Simulation summary

According to transition-state theory on RPBE with r²SCAN+rVV10's prefactor, a single Mo adatom on W(110) with Al in a quarter of its top layer (remark: not checked against measurements; the added element's arrangement is assumed) has a rate per path of hopping in the easiest direction (25 °C) of 1.7e-13 s⁻¹, a rate per path of hopping in the easiest direction (100 °C) of 2.2e-08 s⁻¹, a rate per path of hopping in the easiest direction (250 °C) of 0.014 s⁻¹ and a rate per path of hopping in the easiest direction (400 °C) of 23 s⁻¹.

At the scalar-relativistic r²SCAN level, a pair of neutral Te and Ta atoms in vacuum (for the lowest-energy unrestricted determinant found) shows an expectation value of S² (1.5 Å apart) of 3.77, an expectation value of S² (1.6 Å apart) of 3.77, an expectation value of S² (1.8 Å apart) of 1.42, an expectation value of S² (2 Å apart) of 1.39 and an expectation value of S² (2.2 Å apart) of 1.42.

At the transition-state theory on rev-vdW-DF2//r²SCAN+rVV10 (no better than guessing on published processes) level, the initial uptake of MoCl5 after the inhibitor C6H6 (100 Pa; a full layer wherever it stays) on bare W(110) vs. amorphous Si3N4, NH2 and NH densities 4.3 and 4.3 nm⁻² (precursor partial pressure 10 Pa) (remark: this method missed its lab check on sticking probabilities; first steps on ideal surfaces, not a film's selectivity; one patch of a glass that a learned potential made; the limits are for a further step that takes 1 s or no time; the slab has a lower form; this approach missed its lab check on selectivity; uptake on Si3N4 may be too high; uptake on W(110) is rough) shows a lower limit of log10 of the uptake rate on W(110) over that on Si3N4 (550 °C) of -6.8 and a upper limit of log10 of the uptake rate on W(110) over that on Si3N4 (550 °C) of -3.1.

At the HSE06 level, defect complex of an oxygen vacancy and an added nitrogen atom near the a-Al2O3/a-InGa3Zn2O8 heterointerface (d_int = 1.1 Å (in a-InGa3Zn2O8, from interface #1)) (remark: one site in one model; a metastable level; this method missed its lab check) shows a transition level above valence band of amorphous InGa3Zn2O8 (0/-1) of 1.60 eV.

According to LAK on r²SCAN geometries, an O atom (bonded to 2 Ga and 1 Zn; 2.71 Å from the defect) at interstitial H (charge -1; as H on metal; nearest metals Zn at 1.9 Å, In at 1.9 Å, Ga at 2.6 Å, In at 2.8 Å and Zn at 2.8 Å) in amorphous In-Ga-Zn oxide (In:Ga:Zn = 1:3:2) (remark: such values missed their lab check; a learned potential made the glass; usually not the lowest form at this charge; includes a lasting rearrangement of the glass) has a quadrupole coupling C_Q of ¹⁷O of 4.66 MHz.

At the HISS level, defect complex of an oxygen vacancy and an added fluorine atom near the a-SiO2/a-InGaZnO4 heterointerface (d_int = 6.4 Å (in a-InGaZnO4, from interface #1)) (remark: one site in one model; a nearby site is lower; a lower state of another sort isn't counted; a lower structure may be missing; not checked against measurements) shows a passivation reaction energy (negative if exothermic) exchanging atoms with F2 molecules (Fermi level at mid-gap of amorphous InGaZnO4) of -3.57 eV and a passivation reaction energy (negative if exothermic) from HF, releasing 1/2 H2 (Fermi level at mid-gap of amorphous InGaZnO4) of -0.53 eV.

According to transition-state theory on optB88-vdW//r²SCAN+rVV10, the reaction C2H5O* + H* → EtOH at a full inhibitor layer of ethanol (bound by EtOH + OH* → C2H5O* + H2O; 5.4 per nm²) on a-Al2O3 (7.2 OH/nm²) (cell footprint 1.11 nm²) (remark: r2SCAN+rVV10 missed its lab check on layers' densities and losses; one patch of a glass that a learned potential made; the slab has a lower form) has a Arrhenius activation energy of the forward reaction (250 °C) of 0.18 eV, a log10 of the rate constant of the forward reaction in s⁻¹ (250 °C) of 11.1, a log10 of the reverse rate constant in s⁻¹ (250 °C) of 11.2, a Arrhenius activation energy of desorption of the gaseous product (250 °C) of 0.75 eV and a log10 of the rate constant of desorption of the gaseous product in s⁻¹ (250 °C) of 9.7.

According to r²SCAN+rVV10, rutile TiO2 with 2 Sc for Ti and 2 interstitial H in 8 formula units (lowest arrangement found, stress-free, space group P1) (remark: not checked against measurements) has a mean bond length of Sc of 2.084 Å, a shortest bond of Sc of 2.040 Å, an effective coordination number of Sc of 5.9, a largest displacement of Sc from its ideal site of 0.05 Å, a mean bond length of Ti of 1.938 Å and a shortest bond of Ti of 1.819 Å.